DFT results

Crystal & Symmetry & Theory & Result \\
\hline
Ga3AlAs2Sb2 & P3m1, #156 & r2SCAN & shear modulus (Hill average) 37.56 GPa; Young's modulus (Hill average) 93.62 GPa; elastic constant C11 115.7 GPa; elastic constant C12 40.96 GPa; elastic constant C13 25.44 GPa; elastic constant C33 138.2 GPa \\
TiTaC & I41md & r2SCAN & density 9.915 g/cm³; mean distance to the nearest neighbour 2.130 Å; lattice constant a 6.086 Å; lattice constant c 8.712 Å; mean distance from the Ta site to its 3 nearest neighbours 2.181 Å \\
Be2ZnHgSe4 & I-4, #82 & HSE06 & calculated smallest direct gap 2.567 eV \\
Sn3ZnSeTe3 & Amm2, #38 & PBEsol & calculated band gap 0.00 eV \\